DFT results

SrYb3F8 (Pm-3m)
functional: HSE06 hybrid DFT
formation enthalpy: -3.95 eV/atom

CaSnN2 (R-3m)
functional: r2SCAN+rVV10
ρ_calc: 5.98 g cm⁻³
energy above the convex hull of competing phases: -132 meV atom⁻¹
E_coh: 4.52 eV/atom

RbRu(CO3)2 (R-3)
functional: r2SCANh
calculated Eg: 1.87 eV

Hf6IrPbBi (P-6)
functional: r2SCAN meta-GGA
magnetic moment: 0.00 μB/atom